Calculated properties

Q: What does r2SCAN+rVV10 give for P6/mmm YGa2(10-11) on P63/mmc K3Bi(0001), fit 2 (remark: this method failed a lab check: work of separation)?
A: The ideal work of separation (W_sep) is 0.549 J/m^2.

Q: What does r2SCAN+rVV10 give for ZrTe3(001) (P2_1/m)/Pt2Si(100) (I4/mmm)?
A: The ideal work of separation (W_sep) is 1.40 J/m^2, the shortest film–substrate distance is 2.67 Å and the contact potential Vc is -0.456 eV.

Task: estimate the r2SCAN+rVV10 result for NbAs2(10-1) (C2/m)/Au(111) (Fm-3m).
Answer: ideal work of separation (W_sep) 1.41 J/m^2, shortest film–substrate distance 2.47 Å and contact potential Vc -0.255 eV

Q: What does r2SCAN+rVV10 give for Ca3GeO(121) (Imma)/Ca3SnO(110) (Pm-3m)?
A: The ideal work of separation (W_sep) is 2.13 J/m^2, the shortest film–substrate distance is 2.37 Å and the interface dipole barrier is -0.169 eV.

Task: estimate the r2SCAN+rVV10 result for Y2C(10-14) (R-3m)/ScAlN2(010) (Pmc2_1) [wurtzite (10-10)] (remark: this method failed a lab check: work of separation).
Answer: ideal work of separation (W_sep) 1.68 J/m^2

Q: What does r2SCAN+rVV10 give for CaO(100) (Fm-3m)/MgSb2O6(001) (P4_2/mnm), lattice match 2?
A: The ideal work of separation (W_sep) is 1.78 J/m^2, the shortest film–substrate distance is 2.13 Å and the interface dipole barrier is -3.44 eV.

Q: What does r2SCAN+rVV10 give for GeTe(100) (Fm-3m)/AgIn5Se8(001) (P-42m)?
A: The ideal work of separation (W_sep) is 0.484 J/m^2, the shortest film–substrate distance is 2.99 Å and the interface dipole barrier is -0.384 eV.

Q: What does r2SCAN+rVV10 give for Ni(111) deposited on MoO3(100) (remark: this method failed a lab check: a work of adhesion's change between two substrates)?
A: The separation work is 0.990 J/m^2, the work of adhesion Wad (at most 2γ_metal) is 0.994 J/m^2 and the θc is 127 degrees.

Q: What does r2SCAN+rVV10 give for P212121 BeO2H2(001) on Cmce Ba2PdF6(100)?
A: The ideal work of separation (W_sep) is 1.60 J/m^2, the shortest film–substrate distance is 1.58 Å and the interface dipole barrier is 0.247 eV.

Q: What does r2SCAN+rVV10 give for TaSe3(10-1) (P2_1/m)/Cu2SnTe3(010) (Imm2)?
A: The ideal work of separation (W_sep) is 0.217 J/m^2, the shortest film–substrate distance is 3.21 Å and the contact potential Vc is 0.701 eV.

Q: What does r2SCAN+rVV10 give for Ti2AlC(0001) (P6_3/mmc)/CuAl2(110) (I4/mcm)?
A: The ideal work of separation (W_sep) is 3.67 J/m^2, the shortest film–substrate distance is 2.62 Å and the contact potential Vc is 0.185 eV.

Task: estimate the r2SCAN+rVV10 result for NiSb(10-11) (P6_3/mmc)/Co2MnSn(100) (Fm-3m).
Answer: ideal work of separation (W_sep) 3.41 J/m^2, shortest film–substrate distance 2.33 Å and contact potential Vc 0.113 eV

Task: estimate the r2SCAN+rVV10 result for Cs2PtC2(10-10) (P-3m1)/CdTe(110) (F-43m).
Answer: ideal work of separation (W_sep) 0.207 J/m^2, shortest film–substrate distance 3.81 Å and interface dipole barrier -1.90 eV

Q: What does r2SCAN+rVV10 give for CoSi(110) (P2_13)/TiSi2(010) (Fddd)?
A: The ideal work of separation (W_sep) is 2.93 J/m^2, the shortest film–substrate distance is 2.18 Å and the contact potential Vc is 0.637 eV.

Task: estimate the r2SCAN+rVV10 result for InI(010) (Cmcm)/SnO2(100) (P4_2/mnm).
Answer: ideal work of separation (W_sep) 0.412 J/m^2, shortest film–substrate distance 2.32 Å and interface dipole barrier -1.28 eV

Task: estimate the r2SCAN+rVV10 result for Cmcm NbB(010) on P-6m2 WC(10-10).
Answer: ideal work of separation (W_sep) 5.30 J/m^2, shortest film–substrate distance 2.03 Å and contact potential Vc -1.31 eV